Computed values

r2SCAN+SOC predicts that conduction electrons in RbSn$_2$P$_3$O$_{12}$ in R-3, no. 148 has a (PF/τ)_max (300 K) of 3.0 ×10¹⁰ W/(m K² s), a (PF/τ)_max (600 K) of 8.2 ×10¹⁰ W/(m K² s) and a (PF/τ)_max (900 K) of 15 ×10¹⁰ W/(m K² s). r2SCAN+rVV10 predicts that K3Ba2US6 in C2/m (at 300 K) has a frequency below which phonons contribute 50% of κ$_L$ in 100 nm grains of 47 cm⁻¹ and a frequency below which phonons contribute 90% of κ$_L$ in 100 nm grains of 229 cm⁻¹. r²SCAN gives TiNaCsF$_6$ in Pbcm, no. 57 a frequency of the most intense IR-active phonon of 549 cm⁻¹, an intensity of the strongest IR band of 714 km/mol, a total integrated IR intensity of 2820 km/mol and a highest polar LO phonon frequency of 667 cm⁻¹. r2SCAN+SOC gives electrons in AgMg2AlTe4 in I-42m a S (900 K, doping 1e+18 cm⁻³) of -484 uV/K, a S (900 K, doping 1e+19 cm⁻³) of -300 uV/K, a S (900 K, doping 1e+20 cm⁻³) of -188 uV/K and a S (900 K, doping 1e+21 cm⁻³) of -118 uV/K.